Task: estimate the r2SCAN result for a Pd_Zr center in baddeleyite (ZrO2) (remark: the spin is unsure).
Answer: local moment on the Pd atom (charge -3, in its PAW sphere) 0.73 μB

Task: estimate the r2SCAN result for a Pd_i center in A-type La2O3 (remark: the spin is unsure; a lower state may be missing).
Answer: local moment on the Pd atom (charge +1, in its PAW sphere) 0.65 μB

Task: estimate the r2SCAN result for Pd on Mg's site in MgO (space group Fm-3m) (remark: the spin is unsure).
Answer: local moment on the Pd atom (charge 0, in its PAW sphere) 1.31 μB and local moment on the Pd atom (charge -1, in its PAW sphere) 0.77 μB